First-principles data

formula & symmetry & case & method & result \\
\hline
KCd(CO3)F & P-6c2 & - & r2SCAN & Frohlich constant for electrons 3.87; polaronic binding energy of a conduction electron 161 meV; electron polaron mass 1.4 m0; valence-band Fröhlich constant 14.9; average LO phonon energy 39 meV \\
Sr5Bi3F & I4/mcm & at T = 300 K & r2SCAN+rVV10 & a-axis lattice thermal conductivity of a single 100 nm grain 0.59 W/m·K; κL along b in a single 100 nm grain 0.59 W/m·K; c-axis κph within one 100 nm crystallite 0.67 W/m·K \\